Computed values

DFT-PBEsol predicts that the (0001) surface of Sr3IrN3 [P63/m] (13.1 Å film) has an average DOS within approximately ±0.2 eV of the Fermi level of 0.816 states/eV per atom.
BEEF-vdW gives the (100) surface of Cu8In [I4/mmm] (11.6 Å film) an average DOS within approximately ±0.2 eV of the Fermi level of 0.342 states/eV per atom.
DFT-PBEsol gives the (110) face of tetragonal Ag2Ta3 [I4/mmm, no. 139] (9.5 Å slab) an average DOS within approximately ±0.2 eV of the Fermi level of 0.610 states/eV per atom.
DFT-PBEsol gives rhombohedral Sc3La2 [R-3m, no. 166] an average DOS within approximately ±0.2 eV of the Fermi level of 1.204 states/eV per atom, a Voigt–Reuss–Hill shear modulus of 27.57 GPa, an aggregate Young's modulus Y (VRH) of 67.78 GPa, an elastic tensor component C11 of 88.38 GPa, an elastic tensor component C12 of 21.75 GPa and an elastic tensor component C13 of 18.03 GPa.
SG4 gives monoclinic B3NPAs [Cm, no. 8] an average DOS within approximately ±0.2 eV of the Fermi level of 0.086 states/eV per atom.
DFT (LDA) gives the (100) surface of V4Cr5 [I4/mmm] (8.6 Å film) an average DOS within approximately ±0.2 eV of the Fermi level of 1.222 states/eV per atom.
DFT-PBEsol predicts that the (100) face of monoclinic Ru2Si [C2/m, no. 12] (19.4 Å slab) has an average DOS within approximately ±0.2 eV of the Fermi level of 0.758 states/eV per atom.
DFT (r2SCAN) gives hexagonal InSc4C2S [P-6m2, no. 187] an average DOS within approximately ±0.2 eV of the Fermi level of 0.260 states/eV per atom.